Computed values

| compound | symmetry | method | remark | energy of mixing from RhPt2Sn4 and RhPt2In4 in the R-3m structure [meV/atom] |
|---|---|---|---|---|
| monoclinic Sn3In5Pt4Rh2 | Pm | r2SCAN+rVV10 | doubtful: it includes the strain energy of another functional's geometry | -2.089 |